IrPt₂Ru₃Sn₃Ti₃ (#44), +2.25% uniaxial strain along [100]; GGA-PBEsol; E_strained − E_unstrained: 3.642 meV/atom; σ (uniaxial, tension positive): 3.428 GPa
vanadium selenide V₅Se₄ (#87), +4.5% uniaxial strain along [100], other dimensions held; PET-OMAD-S (machine-learned potential); E_strained − E_unstrained: 17.87 meV/atom; σ (uniaxial, tension positive): 7.930 GPa
Hg₃S₅Se₃Zn₅ (#156), +0.5% biaxial strain in the (0001) plane; MACE-MPA-0 (machine-learned potential); E_strained − E_unstrained: 0.343 meV/atom; avg. in-plane stress (+ = tension): 0.457 GPa
Sc-Fe-Ga-Sn compound Sc₂FeGa₄Sn₂ (#139), +1.5% biaxial strain in the (001) plane, other dimensions held; GGA-PBEsol; E_strained − E_unstrained: 4.919 meV/atom; avg. in-plane stress (+ = tension): 2.867 GPa
magnesium lanthanum zirconium oxide MgLa₂ZrO₆ (#148), +0.5% biaxial strain in the (0001) plane; MACE-MPA-0 (machine-learned potential); E_strained − E_unstrained: 0.679 meV/atom; avg. in-plane stress (+ = tension): 1.603 GPa
zirconium oxide ZrO₂ (#137), +1.5% shear strain between [001] and [110]; MS1; E_strained − E_unstrained: 0.147 meV/atom; shear component of the stress tensor: 0.258 GPa
ordered Fe₃Sn₀.₅Si₀.₅ (#123), +3.6% uniaxial strain along [110]; MACE-MPA-0 (machine-learned potential); E_strained − E_unstrained: 4.220 meV/atom; σ (uniaxial, tension positive): 2.890 GPa
rhombohedral AlBiO₃, -1% biaxial strain in the (10-10) plane; GGA-PBEsol; E_strained − E_unstrained: 2.070 meV/atom; avg. in-plane stress (+ = tension): -2.716 GPa
Sb4Te3 (R-3m), -4.5% uniaxial strain along [11-20], other dimensions held; N12; E_strained − E_unstrained: 15.20 meV/atom; σ (uniaxial, tension positive): -3.433 GPa
vanadium oxide V₄O₉ (#62), +1% uniaxial strain along [010]; MACE-MPA-0 (machine-learned potential); E_strained − E_unstrained: 0.446 meV/atom; σ (uniaxial, tension positive): 1.103 GPa
AsBa₂Ge₂P₃ (#5), -1.6% uniaxial strain along [001]; GGA-PBEsol; E_strained − E_unstrained: 1.526 meV/atom; σ (uniaxial, tension positive): -1.157 GPa
Al₆As₆GaIn₃Sb₄ (#5), +2% uniaxial strain along [100]; PET-OMAD-S (machine-learned potential); E_strained − E_unstrained: 1.805 meV/atom; σ (uniaxial, tension positive): 1.081 GPa
Ni-Ag-Al compound NiAg₄Al₅ (#156), -3% biaxial strain in the (0001) plane; PET-OMat-S (machine-learned potential); E_strained − E_unstrained: 13.59 meV/atom; avg. in-plane stress (+ = tension): -4.865 GPa
CaGe₄Mg₂SrZn₂ (#21), -2% uniaxial strain along [001]; PET-OMAD-S (machine-learned potential); E_strained − E_unstrained: 1.640 meV/atom; σ (uniaxial, tension positive): -1.327 GPa
baddeleyite-type O₂Ti, +2% uniaxial strain along [010]; PET-OMat-S (machine-learned potential); E_strained − E_unstrained: 2.939 meV/atom; σ (uniaxial, tension positive): 4.760 GPa
Na3TaF8 (C2/c), -2% biaxial strain in the (100) plane; GGA-PBEsol; E_strained − E_unstrained: 2.918 meV/atom; avg. in-plane stress (+ = tension): -1.550 GPa
C₂H₁₈CdN₂O₁₂S₂ (#2), +0.8% biaxial strain in the (001) plane; r²SCAN+D3(BJ); E_strained − E_unstrained: 0.244 meV/atom; avg. in-plane stress (+ = tension): 0.482 GPa
barium bismuth oxide Ba₂Bi₂O₅ (#14), +1.5% uniaxial strain along [010], other dimensions held; SevenNet-0+D3(BJ) (machine-learned potential); E_strained − E_unstrained: 1.475 meV/atom; σ (uniaxial, tension positive): 1.654 GPa
iridium silicide Ir₃Si (#140), -1% biaxial strain in the (110) plane; PET-MAD-S 1.6 (machine-learned potential); E_strained − E_unstrained: 4.642 meV/atom; avg. in-plane stress (+ = tension): -5.495 GPa
In5N2As2Sb (R3m), +1% uniaxial strain along [0001]; SOGGA; E_strained − E_unstrained: 0.701 meV/atom; σ (uniaxial, tension positive): 1.020 GPa
As₂BGa₂P (#44), +2% biaxial strain in the (001) plane; LDA; E_strained − E_unstrained: 7.299 meV/atom; avg. in-plane stress (+ = tension): 3.116 GPa
ordered In₀.₇₅Ga₀.₂₅Te, two-dimensional crystal, +0.75% uniaxial strain along a shortest lattice vector; GGA-PBEsol; E_strained − E_unstrained: 0.283 meV/atom; in-plane uniaxial stress (+ tensile, − compressive): 0.333 N/m
Mn-Fe-Co-Ni compound MnFeCo₃Ni₃ (#66), +1% biaxial strain in the (001) plane; MACE-MPA-0 (machine-learned potential); E_strained − E_unstrained: 1.533 meV/atom; avg. in-plane stress (+ = tension): 2.107 GPa
Fe-Pt compound FePt₅ (#12), +2% biaxial strain in the (100) plane, other dimensions held; GGA-PBEsol (remark: doubtful); E_strained − E_unstrained: 19.68 meV/atom